Within SevenNet-l3i5 (machine-learned potential), Be2CdZn2Te5 (space group R3m, #160) (remark: without LO-TO splitting) is found to have a highest phonon wavenumber at q = 0 (without LO–TO splitting) of 407 cm^-1.
L12 VPd3 (+2.25% uniaxial strain along [111], other dimensions held) was studied in DFT (r2SCAN) (remark: not the ground state; doubtful), where its strain energy equals 7.336 meV/atom.
Within PET-OMAD-S (machine-learned potential), PtRh (space group R-3m, #166) (remark: without LO-TO splitting) is found to have a highest phonon wavenumber at q = 0 (without LO–TO splitting) of 225 cm^-1.
ordered Si0.5Ge0.25Sn0.25 (space group R3m, #160) (+2.4% biaxial strain in the (0001) plane) was studied in r2SCAN+rVV10 (remark: doubtful: the gap is so narrow that the bands may be crossed or inverted), where its calculated smallest direct gap equals 0.024 eV.
Within DFT-PBEsol, La2CuAl3 (space group Cm) is found to have a volume per atom of 21.9 Å³ per atom.
Within revTPSS, Ru2Si (space group P-62m, #189) is found to have a mean density of states in a window of roughly ±0.2 eV centred on EF of 0.733 states/eV per atom.
Within TM, V3Mo3Ge2 (space group R32) is found to have a volume per atom of 14.1 Å³ per atom.
zirconium disulfide (ZrS2) (space group R-3m, #166) (-1.5% biaxial strain in the (0001) plane) was studied in r2SCAN+D3(BJ), where its volume per atom equals 22.7 Å³ per atom.